First-principles data

Co(PF3)4* dissociation into Co(PF3)3* and PF3* on the Co/Si-terminated CoSi2(110) surface by RPBE//rev-vdW-DF2 (remark: this method puts whole depositions too far uphill) -> energy of reaction with all species adsorbed separately -2.54 eV
reaction cyclo[CH2CH2CHCHCH]* → CpH* + H* on Al/Cu-terminated η2-CuAl(001) (axes b < c < a) by rev-vdW-DF2 (remark: not checked against measurements) -> energy of reaction with all species adsorbed separately 0.17 eV